Simulation summary

| Compound | Symmetry | Case | Method | Result |
|---|---|---|---|---|
| MnO2 | P42nm | -3% biaxial strain in the (001) plane, other dimensions held | SevenNet-l3i5 (machine-learned potential) | E_strained − E_unstrained 23.80 meV per atom; direction-averaged in-plane stress σip (positive for tension) -14.87 GPa |
| Ge₂SiN₄ | I4̄2d, no. 122 | (100) in-plane biaxial strain of -2.25% | r²SCAN | E_strained − E_unstrained 10.57 meV per atom; direction-averaged in-plane stress σip (positive for tension) -6.814 GPa |
| α-gallia | - | +2% [0001] uniaxial strain | GFN1-xTB (tight binding) | E_strained − E_unstrained 2.295 meV per atom; uniaxial stress (tension positive) 3.542 GPa |
| YSc₄N₅ | C2/m, no. 12 | (010) in-plane biaxial strain of -4.5% | PET-OMAD-S (machine-learned potential) | E_strained − E_unstrained 70.47 meV per atom; direction-averaged in-plane stress σip (positive for tension) -22.74 GPa |
| W4S3Se5 | Pm | +3.6% shear strain between [010] and [001] | MACE-MPA-0+D3(BJ) (machine-learned potential) | E_strained − E_unstrained 1.168 meV per atom; shear stress 0.507 GPa |
| Cu₄In₃GaO₈ | P2/m, no. 10 | +3% [100] uniaxial strain | GGA-PBEsol | E_strained − E_unstrained 4.790 meV per atom; uniaxial stress (tension positive) 4.111 GPa |
| rutile-type ruthenium oxide | - | +2.4% biaxial strain parallel to (001), zero out-of-plane strain | GFN1-xTB (tight binding) | E_strained − E_unstrained 14.96 meV per atom; direction-averaged in-plane stress σip (positive for tension) 8.021 GPa |
| wurtzite cadmium(II) sulfide | P6₃mc, no. 186 | (101̄0) in-plane biaxial strain of +1% | vdW-DF-cx | E_strained − E_unstrained 1.117 meV per atom; direction-averaged in-plane stress σip (positive for tension) 0.728 GPa |
| Sn₂PtS₃Se₃ | Cm, no. 8 | +2.4% biaxial strain parallel to (001), zero out-of-plane strain | r2SCAN+rVV10 | E_strained − E_unstrained 14.14 meV per atom; direction-averaged in-plane stress σip (positive for tension) 3.872 GPa |
| ZnGeN₂ (zinc germanium nitride) | P3m1, no. 156 | (0001) in-plane biaxial strain of +2.25% | PET-OMat-S+D3(BJ) (machine-learned potential) | E_strained − E_unstrained 12.06 meV per atom; direction-averaged in-plane stress σip (positive for tension) 7.022 GPa |
| Ga₃AsP₂O₁₂ | C2, no. 5 | +1.6% biaxial strain parallel to (001), zero out-of-plane strain | GGA-PBEsol | E_strained − E_unstrained 0.927 meV per atom; direction-averaged in-plane stress σip (positive for tension) 1.117 GPa |
| hcp Ru | P63/mmc | +1.5% biaxial strain in the (10-10) plane, other dimensions held | GFN1-xTB (tight binding) | E_strained − E_unstrained 10.57 meV per atom; direction-averaged in-plane stress σip (positive for tension) 7.362 GPa |